{"compound": "wurtzite gallium mononitride", "system": "manganese at the gallium position adjacent to an interstitial lithium atom, charge +1, spin 2, about C1 symmetry, nucleus: Li with 3 N at 1.93 to 1.97 Å, 5 Ga at 2.33 to 2.44 Å and 1 Mn at 2.35 Å, part of the defect, 2.35 Å from the atom with the most spin", "method": "HSE06", "isotropic HFCC of ⁷Li [MHz]": 1.34, "axial component b of the ⁷Li hyperfine tensor (A∥ = A_iso + 2b) [MHz]": 2.36, "⁷Li quadrupolar coupling constant C_Q [MHz]": -0.17, "Voronoi spin population of the atom [electrons]": 0.023, "s-projected spin magnetization within the atom's PAW sphere [electrons]": 0.001, "p-projected spin magnetization within the atom's PAW sphere [electrons]": 0.002}
{"compound": "beta-gallium sesquioxide", "system": "lithium at the gallium position adjacent to lithium at the gallium position, charge -1, spin 1/2, on the Ga site with 4 O at a mean 1.84 Å and the Ga site with 4 O at a mean 1.84 Å, about C2 symmetry, nucleus: Li with 4 O at 1.87 to 2.10 Å, part of the defect, 1.91 Å from the atom with the most spin, mean of 2 alike", "method": "DD-PBE0 on HSE06 geometries", "isotropic HFCC of ⁷Li [MHz]": -2.27, "axial component b of the ⁷Li hyperfine tensor (A∥ = A_iso + 2b) [MHz]": 1.98, "Voronoi spin population of the atom [electrons]": -0.002}